crystal; case; functional; remark; Fermi level above the amorphous In2O3 VBM at which charge states +2 and +1 have equal formation energy [eV]
Cu_In-H complex near the a-HfO2/a-In2O3 interface; 3.2 Å into the amorphous In2O3 from interface 1; TASK; "one site in one model; one charge is only metastable; the glass itself may hold the carrier; includes a wider rearrangement of the stack; its depth differs with its charge; not checked against measurements"; -0.34